Simulation summary

Crystal  Space group  System  Theory  Result
Nb6RhPd  Pm-3  (110) surface, ending in half a plane of Nb over 2 Nb and RhPd  r2SCAN meta-GGA  surface relaxation Δz of the outer Nb atoms (relative to the slab center, outward positive) -0.29 angstrom
(011̄2)-oriented Mo₃N₂ surface  R3̄m  top layer N, then Mo  r2SCAN meta-GGA  surface relaxation Δz of the outer N atoms (relative to the slab center, outward positive) -0.20 angstrom
Ni2AlO4  Fd-3m  (100) surface, ending in half a plane of Al over Ni2O4  r2SCAN meta-GGA  surface relaxation Δz of the outer Al atoms (relative to the slab center, outward positive) -1.27 angstrom
(111)-oriented RhAgF₆ surface  P1̄  top layer 0.5 F (out of AgRhF₂), then half a layer of F, half a layer of AgRhF₂, half a layer of F, 2 F, AgRhF₁.₅ (out of AgRhF₂) and 2 F  r2SCAN meta-GGA  surface relaxation Δz of the outer F atoms (relative to the slab center, outward positive) 0.00 angstrom
CuAu-ordered InGaP2  P-4m2  (001) surface, ending in half a plane of Ga over P  r2SCAN meta-GGA  surface relaxation Δz of the outer Ga atoms (relative to the slab center, outward positive) -1.10 angstrom
(101̄0)-oriented UNd₃O₆Cl₃ surface  P6₃/m  top layer Cl, then Nd  r2SCAN meta-GGA  surface relaxation Δz of the outer Cl atoms (relative to the slab center, outward positive) 0.19 angstrom
(112)-oriented Rh₂SrB₂N surface  I4/mmm  top layer B, then SrRh₂N  r2SCAN meta-GGA  surface relaxation Δz of the outer B atoms (relative to the slab center, outward positive) -0.42 angstrom
(0001)-oriented RhAlO₃ surface  P6₃/mmc  top layer half a layer of AlO, then O  r2SCAN meta-GGA  surface relaxation Δz of the outer O atoms (relative to the slab center, outward positive) 0.33 angstrom; surface relaxation Δz of the outer Al atoms (relative to the slab center, outward positive) -0.33 angstrom
Y3As2Te  P-3m1  (0001) surface, ending in half a plane of Te over Y  r²SCAN+rVV10  surface relaxation Δz of the outer Te atoms (relative to the slab center, outward positive) -0.04 angstrom
(110)-oriented half-Heusler PtMgSb surface  -  top layer PtMgSb, then PtMgSb  r2SCAN meta-GGA  surface relaxation Δz of the outer Mg atoms (relative to the slab center, outward positive) -0.12 angstrom; surface relaxation Δz of the outer Pt atoms (relative to the slab center, outward positive) -0.20 angstrom; surface relaxation Δz of the outer Sb atoms (relative to the slab center, outward positive) 0.10 angstrom
(112)-oriented tetragonal scheelite NbLuO₄ surface  -  top layer O, then 2 O  r2SCAN meta-GGA  surface relaxation Δz of the outer O atoms (relative to the slab center, outward positive) -0.07 angstrom
(100)-oriented full-Heusler InNi₂Sc surface  -  top layer half a layer of Ni, then ScIn  r2SCAN meta-GGA  surface relaxation Δz of the outer Ni atoms (relative to the slab center, outward positive) -0.29 angstrom
(110)-oriented BiSn₃As₄ surface  Cmmm  top layer half a layer of SnBi, then 2 As  r²SCAN+rVV10  surface relaxation Δz of the outer Bi atoms (relative to the slab center, outward positive) -0.18 angstrom; surface relaxation Δz of the outer Sn atoms (relative to the slab center, outward positive) -0.23 angstrom
(100)-oriented RhNb surface  P4/mmm  top layer half a layer of Rh, then Nb  r2SCAN meta-GGA  surface relaxation Δz of the outer Rh atoms (relative to the slab center, outward positive) -0.21 angstrom
(100)-oriented Hf₃Sr₄O₁₀ surface  I4/mmm  top layer Hf3Sr4O10, then Hf3Sr4O10  r2SCAN meta-GGA  surface relaxation Δz of the outer Sr atoms (relative to the slab center, outward positive) -0.25 angstrom; surface relaxation Δz of the outer Hf atoms (relative to the slab center, outward positive) -0.09 angstrom
cubic Laves phase YCo2  Fd-3m  (110) surface, ending in half a plane of Co over YCo  r2SCAN meta-GGA  surface relaxation Δz of the outer Co atoms (relative to the slab center, outward positive) -0.33 angstrom